Simulation summary

melilite-type Ba$_2$Ge$_2$OS$_6$Zn, (100) surface plane, S termination above Ba, from the bulk band edges | HSE06 | conduction band minimum below the vacuum level: 3.5 eV
Cu2CdSiS4 [I-42m], (103) surface, ending in S over Si, from the bulk band edges | r2SCAN | E$_{vac}$ − E$_{VBM}$: 5.4 eV
ceria (CeO2) [Fm-3m], interstitial Cr | r2SCAN with HSE06 band edges (remark: further charges may be stable) | number of unpaired electrons in the +6 charge state: 0.00 | number of unpaired electrons in the +5 charge state: 1 | number of unpaired electrons in the +4 charge state: 2 | number of unpaired electrons in the +3 charge state: 3 | number of unpaired electrons in the +2 charge state: 0.00
monoclinic zinc metasilicate pyroxene, small electron polaron | r2SCAN (remark: no self-trapped carrier was found) | polaron binding energy: 0.00 eV
ordered Ga$_{0.5}$Al$_{0.5}$P [#115], (100) surface plane, AlP termination above GaP, from the bulk band edges | HSE06 | E$_{vac}$ − E$_{VBM}$: 5.9 eV
monoclinic hafnium(IV) oxide, point defect F$_{\mathrm{O}}$, 4e site (0.43, 0.17, 0.66) | DD-RSH-CAM | zero-phonon energy for hole capture at a centre of charge 0: 6.20 eV | reorganisation energy λ for hole capture by a centre of charge 0: 1.07 eV | mean phonon energy ħω for hole capture at q = 0: 65 meV | Huang–Rhys factor (lower bound) for hole capture in the 0 charge state: 16.4 | classical barrier for nonradiative hole capture in charge state 0: 6.15 eV | emission peak energy for radiative hole capture in charge state 0: 5.13 eV
hafnium tungstate [#198], point defect F$_{\mathrm{O}}$, Wyck. 4a, frac. coords. 0.48 0.48 0.48 | r2SCAN with HSE06 band edges (remark: further charges may be stable) | number of unpaired electrons in the +1 charge state: 0.00 | number of unpaired electrons in the 0 charge state: 1
double perovskite Ba$_2$CaO$_6$Te, (110) surface plane, 2 O termination above Ba$_2$CaTeO$_2$, from the bulk band edges | r2SCAN | conduction band minimum below the vacuum level: 1.8 eV
As$_4$GeTe$_7$ [#164], (0001) surface plane, Te termination above As, Te and Ge, from the bulk band edges | HSE06 | E$_{vac}$ − E$_{VBM}$: 4.7 eV
yttrium monosilicide [#11], (100) surface plane, a half-occupied layer of Si termination above Y, YSi, Y, Si, Si, Y, a half-occupied layer of Si and Y$_2$Si | r2SCAN | directionally averaged tensile surface stress: 0.8 N/m
O$_8$Sn$_3$Ti [#71], vanadium atom occupying a Sn lattice site, 2b site (0, 0.5, 0.5), under growth conditions most favorable to the defect | r2SCAN with HSE06 band edges | defect formation energy of the +1 charge state for E$_F$ at the valence band edge: -1.62 eV | defect formation energy of the 0 charge state for E$_F$ at the valence band edge: 0.13 eV | defect formation energy of the -1 charge state for E$_F$ at the valence band edge: 2.93 eV
rutile tin(IV) oxide, v$_{\mathrm{O}}$–Ga$_{\mathrm{Sn}}$ | PBE0 | (2+/+) defect level above the top of the valence band: 0.49 eV